Relaxed structures from a DFT study of interstitial H near the interface of Hf0.5Zr0.5O2/SiO2 on Si(001)

They can include metastable forms and reference structures, such as a clean host or a free molecule. Learned potentials proposed many of the starting structures, and made any amorphous part.

A periodic cell (H5Hf17O130Si122Zr16, charge +1), relaxed in HSE06:
290
Lattice="10.8885 0 0 0 10.8885 0 1.0861 -0.355 38.0228" pbc="T T T"
O 2.864 2.723 0.146
O 8.335 8.11 0.213
Si 4.036 3.852 0.301
Si 9.467 9.273 0.284
Si 1.604 1.729 0.427
Si 2.017 7.066 0.399
Si 4.119 9.395 0.44
Si 7.214 6.977 0.517
Si 7.516 1.803 0.594
Si 9.186 3.575 0.631
Si 2.84 0.057 1.63
Si 0.254 8.158 1.56
Si 8.491 0.021 1.73
Si 5.68 2.787 1.671
Si 3.037 5.465 1.729
Si 8.321 5.389 1.814
Si 5.647 8.199 1.761
Si 0.115 2.764 1.862
Si 4.283 1.382 2.992
Si 9.8 6.798 3.009
Si 1.544 9.537 3.013
Si 1.574 4.159 3.08
Si 4.358 6.802 3.138
Si 7.048 9.574 3.064
Si 9.799 1.295 3.202
Si 6.939 4.107 3.171
Si 5.644 0.032 4.394
Si 2.944 2.744 4.387
Si 8.366 2.709 4.444
Si 0.23 5.493 4.449
Si 2.929 8.192 4.392
Si 8.422 8.169 4.38
Si 5.661 5.47 4.546
Si 0.273 10.841 4.504
Si 1.624 1.375 5.797
Si 7 1.367 5.787
Si 4.27 4.084 5.811
Si 9.75 4.094 5.779
Si 1.587 6.849 5.788
Si 7.077 6.839 5.813
Si 4.302 9.544 5.77
Si 9.754 9.501 5.804
Si 8.383 0.003 7.117
Si 0.232 2.733 7.136
Si 5.659 2.734 7.145
Si 2.931 5.477 7.138
Si 5.681 8.195 7.141
Si 2.971 0.02 7.165
Si 8.413 5.452 7.168
Si 0.228 8.164 7.169
Si 4.336 1.382 8.526
Si 9.738 1.365 8.48
Si 1.584 4.119 8.491
Si 7.024 4.084 8.505
Si 4.316 6.812 8.495
Si 9.768 6.811 8.539
Si 1.593 9.531 8.507
Si 7.05 9.551 8.503
Si 11.079 -0.014 9.832
Si 2.978 2.789 9.835
Si 5.719 0.029 9.866
Si 8.376 2.711 9.861
Si 5.672 5.449 9.862
Si 11.126 5.447 9.883
Si 2.976 8.181 9.863
Si 8.392 8.184 9.875
Si 1.587 1.388 11.074
Si 9.722 4.09 11.199
Si 1.611 6.818 11.222
Si 7.016 6.821 11.217
Si 4.385 9.538 11.196
Si 7.05 1.359 11.288
Si 4.341 4.106 11.271
Si 9.728 9.543 11.266
Si 2.998 0.092 12.391
Si 11.1 2.666 12.445
Si 2.994 5.512 12.609
Si 8.374 5.473 12.563
Si 5.714 8.187 12.628
Si 11.133 8.178 12.571
Si 8.353 -0.035 12.698
Si 5.7 2.73 12.655
Si 1.574 4.04 13.743
Si 1.698 9.611 13.727
Si 4.307 1.306 13.928
Si 9.806 1.337 13.925
Si 9.759 6.825 13.931
Si 7.05 4.128 14.005
Si 4.289 6.921 14.038
Si 7.033 9.48 14.159
Si 0.577 0.184 15.135
Si 2.656 2.489 15.09
Si 10.963 5.194 15.068
Si 8.756 2.99 15.185
Si 3.304 8.77 15.198
Si 5.119 10.392 15.23
Si 5.899 5.769 15.286
Si 8.271 7.848 15.473
O 1.586 1.374 15.623
O 9.866 4.104 15.68
O 7.091 6.767 15.782
H 0.844 5.823 16.165
O 8.198 2.243 16.532
O 3.112 3.224 16.476
O 11.203 10.231 16.526
H 5.383 -0.069 16.635
O 5.167 5.356 16.689
O 2.502 8.637 16.663
O 8.938 8.097 16.973
Si 1.309 9.377 17.49
Si 7.925 2.749 18.035
Si 2.64 3.409 17.995
O 6.523 3.559 18.007
O 10.101 5.96 18.049
O 1.124 4.013 18.097
Si 5.371 4.68 18.12
Si 9.826 7.548 18.217
O 11.254 8.308 18.257
O 9.285 3.516 18.52
O 2.029 10.33 18.593
O 3.878 4.262 18.653
Si 10.56 4.532 18.663
O 2.735 2.02 18.828
O 7.577 1.519 18.998
O 5.994 5.66 19.26
Si 2.07 0.732 19.547
O 9.053 7.781 19.663
O 11.443 1.216 19.892
O 6.68 10.127 19.992
O 10.801 4.751 20.248
Si 7.559 0.584 20.293
O 9.13 0.255 20.584
H 3.261 2.834 20.639
Si 6.467 5.275 20.758
O 2.891 0.471 20.91
Si 10.425 1.035 21.105
O 7.909 4.639 21.061
Si 9.21 8.034 21.258
Hf 6.012 8.823 21.28
O 5.39 4.254 21.423
O 6.411 6.722 21.497
O 3.158 3.029 21.584
O 10.373 9.001 21.648
O 7.044 1.262 21.659
O 3.254 5.753 21.654
Zr 9.783 4.517 21.846
O 10.077 2.439 21.917
O 4.18 8.208 21.966
Si 3.953 4.373 22.096
O 9.357 6.64 22.136
O 7.857 8.614 22.054
O 1.565 7.693 22.192
O 11.155 0.331 22.384
Si 3.024 7.165 22.407
O 5.451 10.232 22.607
Hf 3.106 0.961 22.828
Zr 0.704 9.233 23.167
O 11.289 4.837 23.273
O 2.615 9.923 23.322
Zr 7.564 6.638 23.355
Hf 6.586 0.849 23.541
O 4.859 1.871 23.554
O 1.685 2.11 23.564
O 3.737 4.387 23.732
O 6.434 5.006 23.828
Hf 10.49 1.621 23.966
O 8.456 1.98 24.045
O 8.83 4.905 23.978
O 3.336 7.097 24.076
O 5.863 7.578 24.117
Zr 4.477 9.145 24.151
Hf 1.792 3.966 24.48
O 11.467 7.861 24.726
O 10.691 -0.174 24.794
Zr 10.347 6.108 24.809
O 8.674 7.485 24.834
O 6.174 10.173 24.949
Hf 5.017 5.874 25.027
O 3.592 0.381 25.097
Zr 7.491 3.616 25.058
O 11.024 3.016 25.378
O 6.555 1.698 25.518
Zr 4.504 2.169 25.722
O 1.264 5.537 25.663
O 5.537 4.005 25.919
O 3.685 8.783 26.044
O 2.7 3.026 26.059
Hf 2.142 7.353 26.104
O 6.641 6.271 26.357
O 3.712 5.996 26.535
O 8.599 9.778 26.561
O 9.689 6.014 26.663
Zr 6.799 -0.232 26.819
Hf 10.51 10.46 26.847
Hf 8.251 7.606 26.856
O 1.251 9.131 26.937
O 1.445 0.776 26.959
O 7.934 3.757 26.957
Zr 3 10.478 26.974
O 9.916 1.469 27.18
Hf 0.906 2.694 27.348
O 4.702 0.879 27.354
O 6.507 8.822 27.625
Zr 6.466 4.943 27.955
O 1.948 6.944 28.139
O 9.933 7.927 28.096
O 7.233 1.169 28.225
O 10.337 3.946 28.278
Hf 8.829 2.527 28.473
O 4.89 3.688 28.503
O 2.2 3.809 28.453
Zr 3.344 5.496 28.597
O 7.964 6.21 28.61
Hf 9.897 5.883 28.849
O 5.184 6.432 28.897
O 10.595 10.34 28.933
O 2.747 9.736 28.954
Zr 11.683 8.53 29.068
Zr 5.58 1.913 29.277
O 0.9 1.885 29.437
O 7.265 3.494 29.485
Hf 5.757 8.358 29.477
O 5.388 10.487 29.694
O 3.715 1.523 29.947
O 11.047 6.939 30.182
O 9.232 1.888 30.34
Hf 2.343 2.981 30.328
O 2.929 5.1 30.477
O 7.361 8.232 30.467
Hf 3.597 10.382 30.597
Zr 10.857 0.494 30.67
O 9.521 4.69 30.831
O 4.405 8.501 30.974
O 11.751 9.373 30.973
O 5.815 2.529 31.326
Zr 7.894 3.272 31.508
O 1.946 0.879 31.673
O 1.031 3.717 31.735
Si 7.7 8.431 32.033
Si 10.556 4.528 32.053
O 3.475 3.378 32.178
O 7.055 4.961 32.182
O 2.39 7.227 32.347
O 9.163 7.873 32.276
Hf 11.149 7.884 32.255
O 9.859 0.134 32.368
O 7.455 9.978 32.403
Si 4.813 2.606 32.615
Zr 2.502 5.203 32.586
O 7.785 1.726 32.708
O 11.214 5.838 32.71
O 3.184 9.854 32.758
O 6.499 7.621 32.857
Si 8.388 0.27 33.025
O 4.252 1.113 32.953
Si 2.734 0.491 33.072
O 4.728 5.983 33.063
Hf 4.048 7.977 33.056
O 9.757 3.616 33.163
Si 6.374 5.974 33.21
O 5.425 3.314 33.942
O 11.171 8.738 34.029
O 1.918 0.801 34.389
O 2.431 5.255 34.525
O 8.244 0.092 34.64
O 7.191 5.867 34.61
Si 9.983 3.454 34.829
O 3.406 7.665 34.904
O 11.508 2.895 35.161
O 8.788 2.52 35.334
O 9.258 7.479 35.34
O 3.481 2.546 35.411
O 9.63 4.925 35.377
Si 1.953 1.961 35.538
Si 5.106 2.804 35.48
Si 10.743 8.166 35.472
O 6.198 1.585 35.615
Si 8.486 6.077 35.584
Si 2.443 6.509 35.555
Si 7.809 1.263 35.667
O 11.824 7.021 35.825
O 5.434 3.812 36.713
O 10.8 9.246 36.706
O 1.877 1.268 36.995
O 2.877 5.937 37.004
O 7.872 6.013 37.079
O 8.164 0.815 37.161
H 10.736 3.63 37.312
H 5.853 9.608 37.251
O 4.121 7.909 37.987

A periodic cell (H5Hf17O130Si122Zr16, charge +1), relaxed in HSE06:
290
Lattice="10.8885 0 0 0 10.8885 0 1.0861 -0.355 38.0228" pbc="T T T"
O 2.864 2.697 0.143
O 8.329 8.087 0.216
Si 4.033 3.827 0.303
Si 9.464 9.246 0.294
Si 1.6 1.706 0.418
Si 2.008 7.034 0.393
Si 4.11 9.366 0.443
Si 7.208 6.952 0.514
Si 7.509 1.778 0.592
Si 9.177 3.547 0.633
Si 2.826 0.027 1.628
Si 0.244 8.121 1.563
Si 8.475 -0.009 1.73
Si 5.67 2.753 1.672
Si 3.023 5.433 1.729
Si 8.306 5.358 1.814
Si 5.635 8.165 1.76
Si 0.106 2.729 1.86
Si 4.27 1.347 2.991
Si 9.787 6.762 3.01
Si 1.532 9.502 3.013
Si 1.561 4.123 3.079
Si 4.344 6.767 3.138
Si 7.034 9.539 3.064
Si 9.786 1.26 3.201
Si 6.926 4.073 3.173
Si 5.626 -0.009 4.394
Si 2.927 2.704 4.387
Si 8.35 2.67 4.445
Si 0.212 5.451 4.449
Si 8.404 8.13 4.379
Si 2.913 8.153 4.393
Si 5.642 5.43 4.547
Si 0.254 10.8 4.505
Si 1.606 1.334 5.796
Si 6.982 1.324 5.787
Si 4.25 4.041 5.814
Si 9.733 4.051 5.781
Si 1.569 6.806 5.787
Si 7.058 6.798 5.813
Si 4.285 9.503 5.771
Si 9.735 9.457 5.805
Si 8.359 -0.046 7.118
Si 0.211 2.685 7.138
Si 5.637 2.686 7.145
Si 2.905 5.429 7.141
Si 5.66 8.149 7.143
Si 2.949 -0.025 7.164
Si 8.391 5.406 7.168
Si 0.205 8.114 7.168
Si 4.313 1.333 8.529
Si 9.715 1.314 8.479
Si 7.003 4.034 8.503
Si 1.56 4.068 8.498
Si 4.292 6.763 8.493
Si 9.746 6.758 8.541
Si 1.569 9.483 8.502
Si 7.026 9.502 8.509
Si 11.054 -0.068 9.831
Si 2.95 2.733 9.842
Si 5.691 -0.022 9.874
Si 8.35 2.655 9.857
Si 5.642 5.392 9.857
Si 11.094 5.388 9.892
Si 2.947 8.13 9.857
Si 8.367 8.127 9.875
Si 1.557 1.329 11.082
Si 9.689 4.02 11.21
Si 1.585 6.766 11.217
Si 6.989 6.757 11.21
Si 4.348 9.485 11.196
Si 7.025 1.312 11.293
Si 4.317 4.049 11.274
Si 9.704 9.487 11.263
Si 2.961 0.031 12.405
Si 11.067 2.596 12.463
Si 8.323 5.392 12.567
Si 2.965 5.455 12.601
Si 5.68 8.122 12.609
Si 11.102 8.116 12.569
Si 8.329 -0.09 12.693
Si 5.674 2.676 12.668
Si 1.547 3.986 13.739
Si 1.664 9.54 13.742
Si 4.277 1.251 13.934
Si 9.717 6.747 13.903
Si 9.778 1.258 13.952
Si 7.007 4.067 14.049
Si 4.27 6.852 14.026
Si 6.992 9.421 14.126
Si 2.634 2.448 15.094
Si 10.926 5.13 15.059
Si 0.566 0.114 15.169
Si 8.725 2.914 15.208
Si 3.292 8.69 15.182
Si 5.091 10.327 15.223
Si 5.844 5.72 15.336
Si 8.223 7.788 15.41
O 1.554 1.335 15.594
O 9.844 4.031 15.686
O 7.053 6.719 15.8
H 0.816 5.777 16.139
O 3.059 3.159 16.499
H 5.368 -0.148 16.629
O 8.177 2.168 16.566
O 11.279 10.207 16.604
O 5.066 5.378 16.74
O 2.508 8.517 16.654
O 8.954 8.096 16.868
Si 1.367 9.281 17.518
O 6.488 3.593 17.914
O 10.032 5.911 17.948
Si 7.851 2.74 18.035
Si 2.547 3.315 18.016
O 1.057 3.997 18.081
Si 5.281 4.635 18.147
Si 9.802 7.501 18.108
O 11.239 8.237 18.246
O 9.213 3.49 18.539
Si 10.491 4.51 18.623
O 3.822 4.109 18.679
O 2.163 10.139 18.661
O 2.41 1.892 18.761
O 7.397 1.582 19.051
O 5.891 5.589 19.319
O 8.967 7.723 19.525
Si 2.076 0.57 19.594
O 6.343 10.16 19.955
O 8.906 -0.129 20.139
O 11.39 0.62 20.069
Si 7.401 0.493 20.21
O 10.719 4.788 20.2
Si 6.357 5.336 20.841
Si 10.292 -0.193 20.889
O 2.952 0.551 20.949
Si 9.172 8.085 21.073
O 7.835 4.792 21.204
O 10.49 9.065 21.172
Hf 5.896 8.916 21.38
H 10.954 2.422 21.495
O 5.289 4.301 21.519
O 6.324 6.832 21.498
O 7.218 1.073 21.696
O 3.202 5.857 21.741
Zr 9.777 4.69 21.863
O 4.053 8.346 21.933
O 7.899 8.737 21.906
O 10.257 2.68 22.108
O 9.437 6.83 22.081
O 2.889 3.219 22.239
Si 3.887 4.48 22.263
O 1.47 7.785 22.277
O 10.463 0.139 22.463
Si 2.954 7.279 22.456
O 5.274 10.419 22.657
Hf 3.199 1.104 22.836
O 11.351 5.01 23.195
Zr 7.612 6.76 23.333
Zr 0.668 9.308 23.307
O 2.47 10.044 23.388
Hf 6.595 0.925 23.591
O 1.522 1.826 23.626
O 4.936 2.051 23.62
O 3.833 4.711 23.908
O 8.887 5.012 23.945
O 6.499 5.161 23.857
Hf 10.389 1.613 23.99
O 8.394 2.115 23.999
O 5.885 7.736 24.038
O 3.333 7.313 24.114
Hf 1.825 3.878 24.194
Zr 4.427 9.294 24.226
Zr 10.445 6.107 24.83
O 8.726 7.547 24.819
O 11.466 7.927 24.796
O 10.726 -0.183 24.855
O 6.281 10.232 24.925
Hf 5.054 6.026 25.029
O 3.739 0.397 25.083
Zr 7.515 3.727 25.055
O 11.011 3.148 25.268
O 1.403 5.547 25.537
O 6.606 1.762 25.577
Zr 4.568 2.283 25.78
O 2.707 3.049 25.881
O 5.598 4.108 25.93
Hf 2.178 7.373 26.124
O 3.731 8.852 26.12
O 6.714 6.355 26.364
O 3.794 6.119 26.571
O 8.646 9.837 26.589
O 9.776 6.071 26.677
Zr 6.843 -0.177 26.827
O 1.497 0.857 26.948
O 8.002 3.825 26.947
Hf 8.313 7.665 26.855
Hf 10.556 10.512 26.89
O 1.301 9.19 26.974
Zr 3.037 10.544 27.023
O 9.963 1.55 27.107
Hf 0.942 2.793 27.211
O 4.739 0.943 27.379
O 6.552 8.868 27.625
Zr 6.523 5 27.944
O 1.943 6.942 28.142
O 9.979 7.987 28.114
O 7.302 1.212 28.231
O 10.408 4 28.253
O 2.287 3.8 28.365
Hf 8.898 2.58 28.467
O 4.946 3.711 28.458
Zr 3.386 5.516 28.574
O 8.023 6.258 28.605
Hf 9.954 5.93 28.85
O 5.228 6.452 28.914
O 2.786 9.79 28.98
O 10.629 10.395 28.955
Zr 0.834 8.572 29.088
Zr 5.635 1.956 29.27
O 0.908 1.937 29.427
O 7.318 3.538 29.469
Hf 5.801 8.384 29.47
O 5.445 10.527 29.691
O 3.761 1.565 29.938
O 11.084 6.981 30.197
O 9.263 1.934 30.34
Hf 2.361 3.003 30.279
O 2.92 5.119 30.436
O 7.398 8.247 30.466
Hf 3.668 10.431 30.612
Zr 10.898 0.546 30.682
O 9.563 4.719 30.817
O 4.453 8.539 30.973
O 11.766 9.408 30.988
O 5.854 2.572 31.314
Zr 7.933 3.302 31.501
O 1.985 0.905 31.661
O 1.065 3.734 31.724
Si 10.592 4.547 32.044
Si 7.73 8.456 32.032
O 3.509 3.412 32.142
O 7.091 4.994 32.169
O 2.421 7.252 32.332
O 9.19 7.898 32.285
Hf 11.175 7.91 32.26
O 9.889 0.181 32.373
O 7.487 10.008 32.38
Si 4.84 2.641 32.596
Zr 2.53 5.222 32.564
O 7.804 1.755 32.702
O 11.247 5.858 32.704
O 3.222 9.881 32.76
O 4.281 1.143 32.923
O 6.528 7.65 32.859
Si 8.412 0.3 33.015
O 4.757 6.006 33.04
Si 2.763 0.517 33.062
O 9.784 3.635 33.149
Hf 4.074 7.997 33.053
Si 6.402 6 33.197
O 5.434 3.34 33.937
O 11.191 8.755 34.04
O 1.937 0.818 34.374
O 2.458 5.26 34.502
O 8.257 0.104 34.626
O 7.206 5.88 34.603
Si 10 3.463 34.818
O 3.429 7.665 34.898
O 11.524 2.906 35.155
O 8.806 2.527 35.323
O 9.275 7.482 35.342
O 3.494 2.553 35.404
O 9.646 4.932 35.369
Si 1.966 1.97 35.531
Si 5.118 2.815 35.471
Si 2.463 6.505 35.542
Si 10.761 8.166 35.475
O 6.212 1.598 35.595
Si 8.501 6.081 35.579
Si 7.822 1.274 35.654
O 11.844 7.017 35.811
O 5.439 3.804 36.721
O 10.812 9.23 36.721
O 1.882 1.264 36.981
O 2.884 5.917 36.989
O 8.166 0.815 37.147
O 7.878 5.999 37.069
H 10.724 3.601 37.313
H 5.845 9.581 37.254
O 4.11 7.883 37.99

A periodic cell (H5Hf17O130Si122Zr16, net moment 1 μB), relaxed in HSE06:
290
Lattice="10.8885 0 0 0 10.8885 0 1.0861 -0.355 38.0228" pbc="T T T"
O 2.856 2.719 0.169
O 8.321 8.11 0.226
Si 4.032 3.843 0.302
Si 9.465 9.262 0.277
Si 1.596 1.721 0.431
Si 2.009 7.051 0.387
Si 4.106 9.389 0.443
Si 7.205 6.968 0.512
Si 7.509 1.794 0.59
Si 9.176 3.569 0.633
Si 2.828 0.05 1.636
Si 0.244 8.143 1.556
Si 8.484 0.012 1.726
Si 5.672 2.776 1.672
Si 3.027 5.458 1.728
Si 8.308 5.381 1.816
Si 5.635 8.189 1.758
Si 0.103 2.755 1.865
Si 4.271 1.376 2.994
Si 9.786 6.792 3.01
Si 1.527 9.527 3.013
Si 1.56 4.154 3.078
Si 4.341 6.797 3.139
Si 7.035 9.569 3.058
Si 9.782 1.288 3.204
Si 6.923 4.101 3.173
Si 5.629 0.023 4.394
Si 2.926 2.738 4.387
Si 8.348 2.702 4.447
Si 0.214 5.485 4.449
Si 2.912 8.185 4.394
Si 8.404 8.163 4.379
Si 5.642 5.464 4.547
Si 0.254 10.832 4.505
Si 1.604 1.371 5.796
Si 6.979 1.361 5.789
Si 4.247 4.079 5.813
Si 9.731 4.088 5.781
Si 1.566 6.843 5.79
Si 7.056 6.835 5.813
Si 4.283 9.54 5.771
Si 9.732 9.495 5.806
Si 8.359 -0.004 7.121
Si 0.21 2.727 7.138
Si 5.634 2.727 7.144
Si 2.906 5.471 7.143
Si 5.659 8.189 7.144
Si 2.949 0.016 7.165
Si 8.391 5.447 7.169
Si 11.091 8.156 7.17
Si 4.311 1.378 8.53
Si 9.713 1.361 8.482
Si 1.557 4.114 8.498
Si 6.995 4.081 8.502
Si 4.29 6.81 8.498
Si 9.741 6.805 8.543
Si 1.567 9.528 8.503
Si 7.023 9.546 8.51
Si 11.053 -0.022 9.831
Si 2.95 2.784 9.841
Si 5.69 0.024 9.874
Si 8.343 2.707 9.856
Si 5.643 5.445 9.863
Si 11.095 5.441 9.891
Si 2.947 8.182 9.861
Si 8.363 8.176 9.881
Si 1.556 1.379 11.076
Si 9.678 4.084 11.201
Si 1.582 6.822 11.221
Si 6.982 6.815 11.224
Si 4.348 9.537 11.204
Si 7.022 1.36 11.291
Si 4.311 4.106 11.276
Si 9.702 9.537 11.268
Si 2.961 0.088 12.407
Si 11.054 2.653 12.435
Si 2.962 5.519 12.608
Si 8.332 5.463 12.576
Si 5.675 8.181 12.633
Si 11.105 8.174 12.58
Si 8.325 -0.039 12.696
Si 5.67 2.731 12.66
Si 1.523 4.044 13.707
Si 1.664 9.606 13.75
Si 4.271 1.317 13.935
Si 9.779 1.322 13.931
Si 9.723 6.819 13.931
Si 7.005 4.124 14.03
Si 4.252 6.921 14.055
Si 6.997 9.481 14.151
Si 2.615 2.526 15.07
Si 10.923 5.18 15.062
Si 0.556 0.185 15.166
Si 8.715 2.965 15.188
Si 3.279 8.779 15.222
Si 5.092 10.402 15.231
Si 5.851 5.772 15.321
Si 8.237 7.856 15.464
O 1.559 1.396 15.591
O 9.829 4.083 15.662
O 7.06 6.772 15.763
H 0.82 5.806 16.148
O 3.024 3.338 16.414
O 8.162 2.192 16.518
H 5.372 -0.061 16.633
O 11.214 10.263 16.576
O 5.123 5.42 16.734
O 2.501 8.67 16.694
O 8.904 8.122 16.951
Si 1.295 9.375 17.545
O 6.45 3.54 17.895
Si 7.841 2.723 18.011
Si 2.556 3.395 17.964
O 1.027 3.999 18.042
O 10.012 5.943 17.979
Si 5.302 4.648 18.131
Si 9.783 7.533 18.192
O 11.227 8.258 18.217
O 9.191 3.506 18.487
O 2.631 1.9 18.554
O 3.812 4.213 18.621
Si 10.469 4.521 18.623
O 1.971 10.262 18.718
O 7.455 1.523 18.994
O 5.931 5.555 19.318
Si 2.054 0.771 19.538
O 9.022 7.772 19.634
O 11.434 1.252 19.915
O 6.637 10.108 20.009
O 10.682 4.767 20.199
Si 7.514 0.573 20.286
H 1.99 3.8 20.313
O 9.104 0.266 20.481
Si 6.372 5.216 20.839
O 2.922 0.637 20.89
Si 10.373 1.034 21.087
O 7.819 4.58 21.13
Si 9.208 8.015 21.231
Hf 5.996 8.825 21.34
O 5.288 4.184 21.497
O 6.357 6.694 21.524
O 10.389 8.962 21.604
O 7.061 1.239 21.676
O 3.272 5.784 21.747
Zr 9.725 4.49 21.84
O 10.033 2.428 21.913
O 4.151 8.264 21.949
O 7.865 8.593 22.046
O 9.334 6.614 22.093
O 1.561 7.707 22.21
O 2.877 3.176 22.266
Si 3.914 4.399 22.28
O 11.014 0.293 22.38
Si 3.028 7.212 22.441
O 5.424 10.284 22.629
Hf 3.142 1.06 22.811
O 11.29 4.801 23.187
Zr 0.693 9.246 23.162
O 2.587 9.991 23.317
Zr 7.591 6.658 23.364
Hf 6.588 0.878 23.575
O 4.892 1.946 23.621
O 1.587 1.833 23.764
O 3.857 4.625 23.93
O 6.473 5.045 23.885
Hf 10.437 1.569 23.984
O 8.412 2.004 24.042
O 8.861 4.896 23.973
O 3.35 7.234 24.11
O 5.886 7.635 24.102
Hf 1.851 3.843 24.234
Zr 4.444 9.224 24.182
O 11.47 7.851 24.724
O 10.632 -0.231 24.8
Zr 10.431 6.042 24.785
O 8.724 7.46 24.836
O 6.245 10.184 24.948
O 3.715 0.34 25.129
Zr 7.515 3.641 25.079
Hf 5.051 5.955 25.06
O 11.007 3.083 25.314
O 1.391 5.5 25.502
O 6.58 1.71 25.575
Zr 4.545 2.217 25.775
O 2.709 3.022 25.956
O 5.594 4.044 25.998
Hf 2.152 7.336 26.075
O 3.708 8.788 26.092
O 6.707 6.292 26.393
O 3.762 6.062 26.58
O 8.63 9.765 26.59
O 9.793 6.013 26.662
Zr 6.836 -0.236 26.819
Hf 8.311 7.593 26.846
Hf 10.54 10.456 26.847
O 1.468 0.792 26.931
O 1.275 9.136 26.941
O 7.994 3.765 26.978
Zr 3.03 10.487 26.979
O 9.945 1.482 27.129
Hf 0.933 2.729 27.221
O 4.715 0.909 27.403
O 6.531 8.82 27.634
Zr 6.504 4.936 27.962
O 1.898 6.887 28.116
O 9.969 7.929 28.109
O 7.277 1.157 28.241
O 10.394 3.934 28.27
O 2.25 3.776 28.397
Hf 8.88 2.52 28.465
O 4.916 3.677 28.526
Zr 3.358 5.486 28.568
O 8.032 6.184 28.612
Hf 9.964 5.876 28.825
O 5.21 6.415 28.922
O 10.619 10.341 28.938
O 2.774 9.716 28.959
Zr 11.713 8.525 29.06
Zr 5.61 1.897 29.273
O 0.918 1.876 29.444
O 7.3 3.475 29.487
Hf 5.782 8.345 29.468
O 5.409 10.475 29.708
O 3.741 1.511 29.969
O 11.071 6.944 30.201
O 9.256 1.879 30.348
Hf 2.36 2.97 30.286
O 2.903 5.101 30.453
O 7.384 8.221 30.467
Hf 3.617 10.371 30.598
Zr 10.887 0.494 30.664
O 9.555 4.664 30.833
O 4.43 8.489 30.982
O 0.898 9.367 30.974
O 5.85 2.512 31.336
Zr 7.925 3.256 31.493
O 1.973 0.859 31.685
O 1.064 3.693 31.739
Si 7.724 8.425 32.029
O 3.51 3.384 32.15
Si 10.589 4.506 32.051
O 7.089 4.951 32.182
Hf 11.171 7.87 32.231
O 2.411 7.22 32.346
O 9.184 7.868 32.285
O 9.89 0.126 32.378
O 7.48 9.972 32.403
Si 4.834 2.606 32.608
Zr 2.522 5.19 32.559
O 7.818 1.723 32.724
O 11.241 5.821 32.705
O 3.227 9.85 32.779
O 6.526 7.613 32.86
Si 8.418 0.263 33.022
O 4.268 1.127 32.985
Hf 4.073 7.965 33.043
Si 2.76 0.483 33.078
O 4.755 5.972 33.053
O 9.792 3.603 33.173
Si 6.4 5.965 33.199
O 5.432 3.32 33.946
O 11.195 8.718 34.025
O 1.936 0.788 34.398
O 2.451 5.239 34.512
O 8.263 0.081 34.642
O 7.207 5.855 34.61
Si 10.003 3.444 34.83
O 3.432 7.649 34.905
O 11.524 2.885 35.181
O 8.811 2.51 35.349
O 9.277 7.464 35.349
O 3.494 2.535 35.432
O 9.645 4.912 35.39
Si 1.967 1.948 35.54
Si 5.117 2.799 35.473
Si 2.464 6.491 35.536
Si 10.766 8.148 35.461
O 6.213 1.584 35.613
Si 8.501 6.064 35.579
Si 7.823 1.256 35.657
O 11.846 7.007 35.831
O 5.439 3.797 36.721
O 10.809 9.226 36.705
O 1.881 1.254 37.001
O 2.892 5.918 36.996
O 7.878 6.002 37.075
O 8.161 0.805 37.16
H 10.736 3.631 37.321
H 5.84 9.607 37.255
O 4.106 7.907 37.994
